Simulation summary

| formula | symmetry | method | absorption cross section per particle volume (C_abs/V) for a small sphere immersed in water, 400 to 700 nm [μm²/μm³] | absorption cross section per particle volume (C_abs/V) for a small sphere immersed in water, 700 to 1350 nm [μm²/μm³] |
|---|---|---|---|---|
| SrRuPdAs2 | I-4m2, #119 | r2SCAN | 20 | 9.1 |
| HfTaMo | Imma, #74 | r2SCAN | 9.6 | 4.1 |
| Nb3Te2 | P21/m, #11 | r2SCAN | 13 | 5.1 |
| Ni5Ga2Ge | I4/mmm | r2SCAN | 22 | 3.9 |
| Ba2AgAu | Amm2, #38 | r2SCAN | 39 | 8.8 |
| CrMn2AlC | P4/mmm, #123 | r2SCAN | 14 | 5.0 |
| Ta5Zn | Cmmm | r2SCAN | 13 | 4.4 |
| Ag2ZnAl | P4/mmm, #123 | r2SCAN | 12 | 4.9 |
| LaAuGe3 | I4mm, #107 | r2SCAN | 11 | 3.2 |
| Zn2Ga10Sn | Fmmm | r2SCAN | 2.9 | 0.79 |
| MgPdCuIn | F-43m | r2SCAN | 27 | 1.1 |
| CaSc4O6 | Cmcm, #63 | r2SCAN | 27 | 23 |
| Th3HgC | Pm-3m, #221 | r2SCAN | 18 | 4.6 |
| CaPt5B2 | Immm | r2SCAN | 14 | 4.7 |
| ErNiBC | P4/nmm, #129 | r2SCAN | 17 | 5.9 |
| Ce2CoRu | Pmmn, #59 | r2SCAN | 14 | 3.9 |